formula, case, functional, remark, nuclear quadrupole coupling constant C_Q of ⁶⁷Zn [MHz], quadrupolar asymmetry parameter ηQ
amorphous InGaZnO4 of low density (5.53 g/cm³), "Zn atom (bonded to 4 O; 3.09 Å from the defect) at an O vacancy holding one H (charge +1; as H on metal; the missing O was bonded to 1 In and 2 Zn; nearest metals Zn at 1.5 Å, Zn at 1.6 Å, In at 2.5 Å, Ga at 2.9 Å and Zn at 3.4 Å)", r2SCAN, "such values missed their lab check; a learned potential made the glass; the sign means little, as η is near 1", -12.2, 0.94